Calculations on Ru self-diffusion along the coincidence interface of Ru(0001) with Ti-terminated TiN(111) (matched at 16:13 surface cells, rotated by 13.9°, TiN strained by 0.3% and 0.3%) with r²SCAN (remark: this method missed its lab check; an idealized interface) yield a formation energy of a Ru vacancy, E_f^vac of 1.67 eV and a formation energy E_f of the Ru self-interstitial defect of 4.42 eV.